{"formula": "C replacing Si at the (103)[010] STGB in C11b WSi2", "case": "1 solute atom per 1.00 nm²", "xc": "RPBE", "remark": "not checked against measurements; the solute relaxes over 1 Å off that site", "lowest segregation energy, referenced to a substitutional site in bulk WSi2 (negative values favour segregation) [eV]": -1.09}